First-principles data

Compound  Symmetry  System  Functional  Remark  Result
Ta(110) (clean surface)  -  ordered monolayer of the phosphonic acid C18H39O3P (R-PO(OH)2 → RPO3* + H2, R = octadecyl), 3.72 molecules per nm², 2 per cell  rev-vdW-DF2  this kind of calculation missed its lab check  monolayer thickness (from the uncoated surface's top atom to the molecules', not counting H) 18.0 Å
indium zinc oxide (amorphous, 1 In per 5 Zn)  -  O atom (bonded to 4 Zn at 1.93 to 1.99 Å), defect-free, quenched sample 6  HSE06 on r2SCAN geometries  such values missed their lab check; a learned potential made the glass  quadrupole coupling C_Q of ¹⁷O 3.70 MHz
a-InGaZnO (In:Ga:Zn = 1:3:6)  -  O atom (of a hydroxyl; neighbours Zn at 1.97 Å (which has 4 O), Zn at 2.07 Å (4 O), In at 2.34 Å (6 O); H at 0.993 Å; 0.99 Å from the defect) at interstitial H (charge +1; as a hydroxyl; nearest metals Zn at 2.3 Å, Zn at 2.4 Å, Zn at 2.5 Å, Zn at 2.6 Å and In at 2.8 Å)  r2SCAN with half a core hole  such values missed their lab check; a learned potential made the glass; includes a lasting rearrangement of the glass  shift of the onset of the O K-edge absorption (relative to the same atom without the defect) 1.87 eV; shift of the centroid of the O K-edge absorption (relative to the same atom without the defect) 1.88 eV
gallium zinc oxide (amorphous, 1 Ga per 1 Zn)  -  O atom (bonded to 1 Ga and 2 Zn; 3.02 Å from the defect) at interstitial H (charge +1; as a hydroxyl; nearest metals Zn at 2.2 Å, Ga at 2.3 Å, Zn at 2.4 Å, Zn at 2.6 Å and Ga at 2.6 Å)  LAK on r2SCAN geometries  such values missed their lab check; a learned potential made the glass  quadrupole coupling C_Q of ¹⁷O 4.66 MHz
amorphous In-Ga oxide (In:Ga = 1:5)  -  Ga atom (bonded to 5 O at 1.88 to 2.11 Å), defect-free, quenched sample 4  HSE06 on r2SCAN geometries  such values missed their lab check; a learned potential made the glass  quadrupole coupling C_Q of ⁷¹Ga -11.8 MHz
4H-SiC  P63mc  Au on Si's site, 4H polytype, charge 0, spin 3/2, on the hexagonal site of Si, about C3v symmetry, nucleus: Si with 4 C at 1.85 to 1.89 Å, 3.11 Å from the atom with the most spin, mean of 6 alike  HSE06  the isotropic part lacks core polarization  principal ²⁹Si hyperfine value (smallest in size) 3.34 MHz; principal ²⁹Si hyperfine value (middle in size) 4.21 MHz; principal ²⁹Si hyperfine value (largest in size) 4.26 MHz
homogeneous gas-phase protolytic reaction between WCl₅ and PH₃ producing W(PH₂)Cl₄ and HCl  -  -  r2SCAN-D4//ωB97X-D3(BJ)  the same calculation in ωB97M-V missed its lab check on activation energies; strong spin-orbit coupling is left out  activation enthalpy at 298 K (from separated reactants, doublet path) 58.9 kJ/mol
fluorinated α-Al2O3(0001), with 10.2 F per nm²  -  reaction Al(HCOO)* + F* + HCOOH(g) → Al(HCOO)2* + HF(g) at a top Al atom (originally bonded to 3 F and 3 O), in a rebuilt form of the surface, 1.37 nm² cell  ωB97M-V//r2SCAN+rVV10  not checked against measurements; the surface has many rebuilt forms, and lower ones may exist  reaction energy of the ligand's uptake -0.34 eV
Al substituting for Co at the coincidence interface of B20 CoSi(001) with Ti-terminated TiN(111)  -  one solute atom per 1.15 nm², matched at 6:15 surface cells, rotated by 0°, TiN strained by 1.5% and -2.4%  RPBE  the same calculation in r2SCAN missed its lab check; an idealized interface, with no sites tried inside the TiN; the interface was relaxed in a higher electronic state; the conductor would break within itself first  Rice-Wang change in the work of separation per solute atom (negative if embrittling) (solute on the TiN fracture surface) 1.03 eV
beta-gallium oxide  C2/m, No. 12  Hf_Ga-Oᵢ, charge +1, on the Ga site with 6 O at 1.94 to 2.07 Å and the O site with 3 Ga at 1.84 to 1.94 Å, atom: Ga with 5 O at 1.82 to 2.05 Å, 2.1 Å from the defect  PBEsol ΔSCF on r2SCAN geometries  such values missed their lab check, which had only other elements  core-level Ga 2p binding-energy shift (relative to the same site in the perfect crystal) 0.70 eV; core-level Ga 2p binding-energy shift (relative to the mean over Ga's sites in the perfect crystal) 0.77 eV
wet-chemical step in which aqueous HF₂⁻ breaks the Si-Br bond on post-halogen-etch silicon (modeled as the cluster Si(SiH₃)₃-Br)  -  1 further explicit water, etchant at 1 mol/L, associative path  LC-ωPBE-D3(BJ)/SMD//B3LYP-D4  this method missed its lab check; no saddle was found, so a constrained structure stands in for it; in ωB97M-V/SMD it lies below a neighboring minimum, so is no barrier from that side; with so few waters the separated reactants lie too high, so the etchant seems too reactive  Gibbs energy of the first transition state relative to the separated reactants (Si-F forms, 25 °C) 32.5 kJ/mol
missing aluminum atom near the interface of Al₀.₅Ga₀.₅N coherently grown on GaN(0001)  -  1.0 Å into the Al0.5Ga0.5N from interface 2, the N face, (000-1), of GaN against Al0.5Ga0.5N, at a site bonded to 4 N  r2SCAN  one site in one model; a broken-symmetry spin state; the same calculation in HSE06 missed its lab check  effective correlation energy U (charge 0) 0.89 eV
product complex of the vapor-phase ligand redistribution WH₂(O)F₂ + AlH₃ → WH₃(O)F + AlH₂F  -  singlet  r2SCAN-D4//ωB97X-D3(BJ) (ωB97X-V for some structures)  not checked against measurements  enthalpy at 298 K relative to the separated reactants -235.3 kJ/mol
carbon  Fd3̄m, No. 227  S_C-S_C, charge +1, spin 1/2, about C2h symmetry  HSE06  -  net spin on all the C atoms 0.58 electrons; net spin on all the S atoms 0.42 electrons
amorphous In-Ga oxide (In:Ga = 1:2)  -  O atom (neighbours Ga at 1.80 Å (which has 4 O), Ga at 1.98 Å (5 O), In at 2.29 Å (6 O); 2.59 Å from the defect) at an O vacancy holding one H (charge +1; as H on metal; the missing O was bonded to 1 In and 3 Ga; nearest metals Ga at 1.9 Å, Ga at 1.9 Å, Ga at 2.4 Å, In at 2.7 Å and Ga at 3.2 Å)  LAK on r2SCAN geometries  such values missed their lab check; a learned potential made the glass  quadrupole coupling C_Q of ¹⁷O -3.75 MHz; field-gradient asymmetry η 0.59
Co(iPr-dad)2 adsorbed on Co/Si-terminated CoSi(100) precovered with 15.4 Si per nm²  -  1.56 nm² cell, iPr-dad: 1,4-diisopropyl-1,4-diazabutadiene  RPBE//rev-vdW-DF2  the same calculation in rev-vdW-DF2 missed its lab check on clean surfaces; the surface itself rearranges; an adsorbed state may be short-lived; the layer is metastable; it binds differently on the clean surface  change in adsorption energy from the clean surface (positive if weaker) -0.66 eV
gas-phase reaction In(NMe2)2(OH) → In(NMe2)(OH) + NMe2  -  -  a collision-limit estimate on CCSD(T)//PBE0-D3(BJ)  not checked against measurements; the program warned about an electronic state  log10 of an upper bound on the high-pressure rate constant in s⁻¹ (300 °C) -1.4; log10 of an upper bound on the high-pressure rate constant in s⁻¹ (400 °C) 1.8
Mo2C  Pbcn  dissolved Pd, rich limits set by the pure elements or spontaneous vacancies, ignoring other compounds  PBEsol on r2SCAN geometries  the same calculation in r2SCAN missed its lab check  equilibrium activation energy of diffusion by Mo vacancies, from its most stable site (Mo-rich) 5.45 eV; equilibrium activation energy of diffusion by Mo vacancies, from its most stable site (C-rich) 5.14 eV
an adlayer of CO on Al-terminated Ni2Al3(10-11)  -  1.21 nm² cell  r2SCAN+rVV10//rev-vdW-DF2  not checked against measurements; a forced packing, past saturation  mean adsorption energy per adsorbate (negative if bound) (13.2 per nm²) -0.73 eV
iridium monosilicide  Pnma, No. 62  Ge_Ir  optB86b-vdW on r2SCAN geometries  not checked against measurements  solution energy (against bulk Ge and bulk Ir) 1.84 eV
transition state for conversion of Ti(CH₃O)Br₃ and CH₃OH into Ti(CH₃O)₂Br₂ and HBr by homogeneous vapor-phase protonolysis  -  singlet path  ωB97X-D3(BJ)  -  magnitude of the imaginary frequency 708 cm-1; total Hirshfeld charge on the first reactant's atoms -0.07 e
Si₂₂C₂₂O₃₃H₆₆ supercell representing low-k OSG (SiCOH) with one terminal methyl per Si  -  one NO molecule, at one cell's lowest site, centred 2.16 Å from the nearest atom of the undisturbed glass, closest contact N to H 2.45 Å  rev-vdW-DF2 on r2SCAN+rVV10 geometries  not checked against measurements; the glass is a bond-switching model; the search can miss sites where the gas takes an electron or reacts  solution energy (from the free gas, negative if bound) -0.22 eV
heavily doped InGaZnO₄ (R3m) in which 1.4×10²¹ bromine atoms per cm³ replace 2.78% of the oxygen atoms  -  crystal with Ga and Zn in separate layers, periodic array of neutral dopants, site beside 1 Ga and 3 Zn, at the undoped r2SCAN lattice, site symmetry m, no spin-orbit coupling  r2SCAN  the same calculation in HSE06 missed its lab check  theoretical change in the band gap on doping (between the host-like band edges) 0.147 eV
rock-salt MgO with 4 Be for Mg in 16 formula units  -  one quasi-random cell, (001) film clamped to the lattice of NbN, space group P1, pseudocubic axes a ≤ b  PBEsol  not checked against measurements; the rock-salt cell is far from its ideal form; the film keeps a shear from its dopants' order; includes local shifts around the defects  ionic polarization from formal charges 4.5 μC/cm²